Calculated properties

Calculations on neutral interstitial C (C_i) in Ti3Ta2Ge3 in No. 193 (relative to the pure elements, supercell of 32 atoms) with PET-OMat-S (machine-learned potential) yield an E_form of -1.85 eV.
Calculations on CeRh2Ge2 in No. 139 with PBEsol yield an electronic density of states near the Fermi level (within about 0.2 eV) of 1.463 states/eV per atom.
With r2SCAN, we obtain for a neutral missing Pt atom (VPt) (site 3 of 4) in ScPt9Sn2 in No. 123 (24 atoms per supercell) an electronic density of states near the Fermi level (within about 0.4 eV) of 0.477 states/eV per atom.
With SevenNet-0 (machine-learned potential), we obtain for YInSe3 in No. 11 an E_f of -1.20 eV/atom.
With PBEsol, we obtain for Sr3Mn2NiO9 in No. 164 an electronic density of states near the Fermi level (within about 0.4 eV) of 0.668 states/eV per atom, a DOS spin polarization near EF of 57.48 %, a maximum phonon frequency at Γ (simulation cell) of 629.8 1/cm and a largest local spin magnetic moment μ_spin of 2.089 Bohr magnetons.
With PBEsol, we obtain for a neutral Ag vacancy (site 3 of 3) in Ca4Ag3Bi8 in P-4m2 (30-atom cell) a mean radial shift ⟨Δr⟩ of the defect's first neighbours (negative if inward) of -0.232 Å and a largest host-atom relaxation distance of 0.692 Å.
Calculations on Zr substituting for Al in B2 RuAl in Pm-3m (1 in 16) with vdW-DF3-opt2 yield an electronic density of states near the Fermi level (within about 0.4 eV) of 0.774 states/eV per atom.
With r2SCAN, we obtain for the (11-20) Co2AgAl4 surface in No. 160 (thickness t = 4.2 Å) a net magnetic moment μ of 0.46 μB per atom.
With r2SCAN, we obtain for neutral Sn on the Ge site (SnGe) in ordered InSn0.5Ge0.5Te2 in No. 10 (relative to the pure elements, supercell of 32 atoms) an E_form of -0.53 eV.
With r2SCAN, we obtain for Sr3Au2Al7 in No. 166 (remark: doubtful: it includes the strain energy of another functional's geometry) an E_f of -0.44 eV/atom.
With vdW-DF3-opt1, we obtain for the (0001) surface of D024 TiPt3 in P63/mmc (15.7 Å film) an electronic density of states near the Fermi level (within about 0.2 eV) of 0.499 states/eV per atom.
With HSE06+D3, we obtain for a two-dimensional crystal of MgPSe3 in No. 148 (3L) a calculated band gap Eg of 3.06 eV.
Calculations on Co substituting for W in delta-WN in P-6m2 (1 in 18) with MS0 (remark: doubtful: it includes the strain energy of another functional's geometry) yield a ΔE_sub of -1.42 eV.
With PBEsol, we obtain for ZrPt7Ge2 in No. 69 an electronic density of states near the Fermi level (within about 0.4 eV) of 0.281 states/eV per atom.
Calculations on the (100) surface of BaSrMg2Bi4 in I4mm (9.3 Å film) with PBEsol yield an average nearest-neighbor distance ⟨dNN⟩ of 3.062 Å, a separation of the film's two opposite outermost atomic planes of 7.716 Å and a minimum interatomic distance of 2.778 Å.
With LDA+U, we obtain for SrSiV2O8 in No. 147 a conduction-band effective mass of 2.56 m_0.
With TPSSh, we obtain for Pb4CdSe2Te3 in No. 8 a calculated widest gap in the density of states around EF of 0.965 eV and a calculated energy of the lowest unoccupied state relative to the highest occupied state of 0.965 eV.
With LDA, we obtain for cubic dititanium carbide an electronic density of states near the Fermi level (within about 0.4 eV) of 0.537 states/eV per atom.
Calculations on ScPd2Sn in No. 194 with HSE06 yield an electronic density of states near the Fermi level (within about 0.2 eV) of 0.390 states/eV per atom.
Calculations on Hf3Zr2CN4 in No. 139 with PET-OMAD-S (machine-learned potential) yield a bulk modulus K of 251 GPa.
Calculations on a neutral missing Se atom (VSe) (site 1 of 3) in ordered PbCdS0.5Se1.5 in No. 1 (relative to the pure elements, supercell of 32 atoms) with PBEsol yield an E_form of 2.26 eV.
Calculations on Mg4La2PtPd in No. 38 with TM yield an electronic density of states near the Fermi level (within about 0.2 eV) of 0.558 states/eV per atom.
Calculations on Sn2PtS5Se in No. 8 with HSE06+D3(BJ) yield a calculated minimum direct energy gap of 2.020 eV and a reciprocal of the direction-averaged inverse hole effective mass of 1.089 m_0.
Calculations on Cd2ZnSe3 in P3m1 with HSE06 yield a volume of 27.0 Å³ per atom.
Calculations on a Cd dopant on a Sn site (CdSn) in Zr6AuSn in No. 200 (site fraction 1/4) with HSE06 yield a ΔE_sub of 1.47 eV.
With r2SCAN+rVV10, we obtain for Mg substituting for Mo in MoO3-II in P21/m (1 in 8) a unit cell dimension a of 4.026 Å, a unit cell dimension b of 3.657 Å, a lattice parameter c of 7.426 Å, an avg. dopant–NN distance (4 neighbors) of 1.966 Å and a lattice volume change on a per-atom basis of 7.994 %.
Calculations on the (10-11) surface of HfCu2 in P6/mmm (15.6 Å film) with HSE06 yield a calculated band gap Eg of 0.00 eV.
Calculations on the (11-20) ZnBi2O6 surface in No. 162 (thickness t = 10.9 Å) with HSE06 yield a surface formation energy of 0.82 J/m².
With r2SCAN+SOC, we obtain for Si substituting for Ga in Ta10Ga6C in P-31m (1 in 12) an electronic density of states near the Fermi level (within about 0.4 eV) of 0.398 states/eV per atom.
With r2SCAN, we obtain for As substituting for Te in Cs6OTe2 in Fm-3m (25% As) a total spin magnetic moment of the cell of 1 Bohr magnetons.
Calculations on the (10-10) La3Pd2NiSn3 surface in No. 189 (thickness t = 19.7 Å) with r2SCAN+rVV10 yield an electron work function of 2.76 eV.
With r2SCAN, we obtain for a Bi dopant on a Ca site (BiCa) (site 3 of 3) in calcium metagermanate wollastonite in No. 2 (site fraction 1/6) a calculated widest gap in the density of states around EF of 3.869 eV and a calculated energy of the lowest unoccupied state relative to the highest occupied state of 0.000 eV.